First-principles data

compound, space group, case, theory, theoretical smallest direct gap [eV], experiment
TeI, P-1, -, HSE06@PBE, 1.600, "TeI (α, P-1): band gap 1.32 eV (single crystal, 300 K, direct, optical absorption)"
Ba2 O6 Sn1 Ti1, P4/mmm, on the lattice of Ba2ZrSnO6, WC, 1.580, -
ordered Ba0.25Sr0.5Ca0.25Hf0.5Ti0.5O3, R3m, -, HSE06, 4.054, -
F5 Ga1 Zn1, Immm, -, SCAN0, 7.909, -